First-principles data

Nb2Fe5GaB2 (P4/mbm, tetragonal) by r2SCAN meta-GGA -> volume per atom 11.2 A^3/atom
Ba5Pd2Ga (I4/mcm, tetragonal) by r2SCAN meta-GGA -> volume per atom 36.9 A^3/atom
YInSn2Br8 (P2/m, monoclinic) by HSE06 hybrid DFT -> calculated smallest direct gap 2.72 eV, calculated band gap in the presence of spin-orbit coupling 2.37 eV, calculated E_g^dir (with SOC) 2.65 eV
SrFeGa3 (Pm-3m, cubic) by r2SCAN meta-GGA -> average Sr Bader charge 1.29 e, average Fe Bader charge -0.38 e, average Ga Bader charge -0.30 e